crystal & symmetry & system & theory & remark & result \\
\hline
orthorhombic NiSi & No. 59 & with lattice parameters ordered a < b & PBEsol + Boltzmann transport & the same calculation in r2SCAN missed its lab check & electron-phonon resistivity at 673 K along [100] 28.0 micro-ohm cm; b-axis phonon-limited resistivity at 673 K 26.8 micro-ohm cm; electron-phonon resistivity at 673 K along [001] 17.3 micro-ohm cm; directionally averaged electron-phonon resistivity at 673 K 22.9 micro-ohm cm \\
orthorhombic InAu3 & No. 59 & with lattice parameters ordered a < b & r²SCAN + spin-orbit coupling + Boltzmann transport & the same calculation in r2SCAN missed its lab check & electron-phonon resistivity at 673 K along [100] 26.4 micro-ohm cm; b-axis phonon-limited resistivity at 673 K 36.5 micro-ohm cm; electron-phonon resistivity at 673 K along [001] 36.6 micro-ohm cm; directionally averaged electron-phonon resistivity at 673 K 32.4 micro-ohm cm \\
alpha-ThSi2-type LaSi2 & No. 141 & - & RPBE + Boltzmann transport & the same calculation in r2SCAN missed its lab check & electron-phonon resistivity at 673 K along [100] 61.1 micro-ohm cm; electron-phonon resistivity at 673 K along [001] 59.7 micro-ohm cm; directionally averaged electron-phonon resistivity at 673 K 60.7 micro-ohm cm \\
phi-AgIn2 & I4/mcm & - & PBEsol + Boltzmann transport & the same calculation in r2SCAN missed its lab check & electron-phonon resistivity at 673 K along [100] 21.4 micro-ohm cm; electron-phonon resistivity at 673 K along [001] 23.6 micro-ohm cm; directionally averaged electron-phonon resistivity at 673 K 22.1 micro-ohm cm \\
tetragonal Cu2Sc & No. 139 & - & PBEsol + Boltzmann transport & the same calculation in r2SCAN missed its lab check & electron-phonon resistivity at 673 K along [100] 26.0 micro-ohm cm; electron-phonon resistivity at 673 K along [001] 32.9 micro-ohm cm; directionally averaged electron-phonon resistivity at 673 K 28.0 micro-ohm cm \\
hexagonal Ag5Ba & No. 191 & - & PBEsol + Boltzmann transport & the same calculation in r2SCAN missed its lab check & electron-phonon resistivity at 673 K along [100] 66.5 micro-ohm cm; electron-phonon resistivity at 673 K along [001] 23.0 micro-ohm cm; directionally averaged electron-phonon resistivity at 673 K 40.8 micro-ohm cm \\
tetragonal Ni3Ta & - & - & r²SCAN + Boltzmann transport & this method missed its lab check & electron-phonon resistivity at 673 K along [100] 20.9 micro-ohm cm; electron-phonon resistivity at 673 K along [001] 27.8 micro-ohm cm; directionally averaged electron-phonon resistivity at 673 K 22.8 micro-ohm cm \\
LaPd & Cmcm & - & r²SCAN + spin-orbit coupling + Boltzmann transport & the same calculation in r2SCAN missed its lab check & electron-phonon resistivity at 673 K along [100] 56.5 micro-ohm cm; b-axis phonon-limited resistivity at 673 K 72.5 micro-ohm cm; electron-phonon resistivity at 673 K along [001] 41.4 micro-ohm cm; directionally averaged electron-phonon resistivity at 673 K 53.9 micro-ohm cm \\
tetragonal AlZr2 & No. 140 & - & r²SCAN + Boltzmann transport & this method missed its lab check; the mean free path is too short for Boltzmann transport to be reliable & electron-phonon resistivity at 673 K along [100] 124 micro-ohm cm; electron-phonon resistivity at 673 K along [001] 79.9 micro-ohm cm; directionally averaged electron-phonon resistivity at 673 K 105 micro-ohm cm \\
orthorhombic AgCa & No. 63 & - & r²SCAN + Boltzmann transport & this method missed its lab check & electron-phonon resistivity at 673 K along [100] 31.6 micro-ohm cm; b-axis phonon-limited resistivity at 673 K 29.2 micro-ohm cm; electron-phonon resistivity at 673 K along [001] 15.6 micro-ohm cm; directionally averaged electron-phonon resistivity at 673 K 23.1 micro-ohm cm \\
CrB-type YSi & - & - & r²SCAN + spin-orbit coupling + Boltzmann transport & the same calculation in r2SCAN missed its lab check & electron-phonon resistivity at 673 K along [100] 176 micro-ohm cm; b-axis phonon-limited resistivity at 673 K 91.3 micro-ohm cm; electron-phonon resistivity at 673 K along [001] 28.5 micro-ohm cm; directionally averaged electron-phonon resistivity at 673 K 58.0 micro-ohm cm \\
hexagonal Ru2B3 & No. 194 & - & PBEsol + Boltzmann transport & the same calculation in r2SCAN missed its lab check & electron-phonon resistivity at 673 K along [100] 12.0 micro-ohm cm; electron-phonon resistivity at 673 K along [001] 23.7 micro-ohm cm; directionally averaged electron-phonon resistivity at 673 K 14.4 micro-ohm cm \\
hexagonal Rh3LuB2 & No. 191 & - & r²SCAN + Boltzmann transport & this method missed its lab check; the mean free path is too short for Boltzmann transport to be reliable & electron-phonon resistivity at 673 K along [100] 213 micro-ohm cm; electron-phonon resistivity at 673 K along [001] 39.1 micro-ohm cm; directionally averaged electron-phonon resistivity at 673 K 85.8 micro-ohm cm \\
WC-type MoP & - & - & r²SCAN + Boltzmann transport & this method missed its lab check & electron-phonon resistivity at 673 K along [100] 31.1 micro-ohm cm; electron-phonon resistivity at 673 K along [001] 23.6 micro-ohm cm; directionally averaged electron-phonon resistivity at 673 K 28.1 micro-ohm cm \\
hexagonal Re3N & No. 187 & - & RPBE + Boltzmann transport & the same calculation in r2SCAN missed its lab check & electron-phonon resistivity at 673 K along [100] 45.5 micro-ohm cm; electron-phonon resistivity at 673 K along [001] 29.1 micro-ohm cm; directionally averaged electron-phonon resistivity at 673 K 38.3 micro-ohm cm \\
NbPd2 & Immm & - & PBEsol + Boltzmann transport & the same calculation in r2SCAN missed its lab check & electron-phonon resistivity at 673 K along [100] 20.5 micro-ohm cm; b-axis phonon-limited resistivity at 673 K 22.9 micro-ohm cm; electron-phonon resistivity at 673 K along [001] 46.4 micro-ohm cm; directionally averaged electron-phonon resistivity at 673 K 26.3 micro-ohm cm \\
tetragonal Ag2CaGe2 & No. 139 & - & PBEsol + Boltzmann transport & the same calculation in r2SCAN missed its lab check & electron-phonon resistivity at 673 K along [100] 31.6 micro-ohm cm; electron-phonon resistivity at 673 K along [001] 18.0 micro-ohm cm; directionally averaged electron-phonon resistivity at 673 K 25.3 micro-ohm cm \\
tetragonal BeTa2 & No. 140 & - & r²SCAN + Boltzmann transport & this method missed its lab check; the mean free path is too short for Boltzmann transport to be reliable & electron-phonon resistivity at 673 K along [100] 89.5 micro-ohm cm; electron-phonon resistivity at 673 K along [001] 55.5 micro-ohm cm; directionally averaged electron-phonon resistivity at 673 K 74.3 micro-ohm cm \\
gamma-TiCu & P4/nmm & - & r²SCAN + Boltzmann transport & this method missed its lab check & electron-phonon resistivity at 673 K along [100] 39.1 micro-ohm cm; electron-phonon resistivity at 673 K along [001] 63.0 micro-ohm cm; directionally averaged electron-phonon resistivity at 673 K 44.8 micro-ohm cm \\
InTi2C MAX phase & - & - & PBEsol + Boltzmann transport & the same calculation in r2SCAN missed its lab check & electron-phonon resistivity at 673 K along [100] 22.3 micro-ohm cm; electron-phonon resistivity at 673 K along [001] 103 micro-ohm cm; directionally averaged electron-phonon resistivity at 673 K 30.1 micro-ohm cm \\
rhombohedral Ni3Mg2P & No. 166 & - & RPBE + Boltzmann transport & the same calculation in r2SCAN missed its lab check & electron-phonon resistivity at 673 K along [100] 69.5 micro-ohm cm; electron-phonon resistivity at 673 K along [001] 26.1 micro-ohm cm; directionally averaged electron-phonon resistivity at 673 K 44.7 micro-ohm cm \\
tetragonal BePd2 & No. 139 & - & r²SCAN + Boltzmann transport & this method missed its lab check & electron-phonon resistivity at 673 K along [100] 7.21 micro-ohm cm; electron-phonon resistivity at 673 K along [001] 11.8 micro-ohm cm; directionally averaged electron-phonon resistivity at 673 K 8.29 micro-ohm cm \\